First-principles data

1. Li1 N1 in #71: HSE calculated energy band gap 0.00 eV